r²SCAN+rVV10 run on substrate-free HfO2 film 5 cation layers thick, cut parallel to the (111) plane of the non-polar Pbcn crystal, indexed on a 4.9 × 5.7 × 5.2 Å cell, bare (remark: not checked against measurements) finished: in-plane surface stress τ in the direction of the 7.15 Å cell vector (positive in tension) = 1.68 N/m, surface stress component perpendicular to the 7.15 Å axis (positive in tension) = 1.63 N/m, unsigned shear surface stress along the cell's 7.15 Å side = 0.56 N/m